Simulation summary

crystal & method & remark & activation energy for penetration of the sheet from its lowest-energy site [eV] \\
\hline
one Fe atom on free-standing monolayer 1H-MoSe2 with a vacancy of one Mo and all its six Se neighbours & r²SCAN+rVV10 & not checked against measurements; the empty opening is metastable; assumes that the spin changes freely; leaving the opening costs more; a lower state that displaces an atom of the sheet isn't counted & 0.48 \\
one Mn atom on free-standing pristine monolayer 1H-WSe2, at 6% biaxial tension & r²SCAN+rVV10 & not checked against measurements; assumes that the spin changes freely & 1.27 \\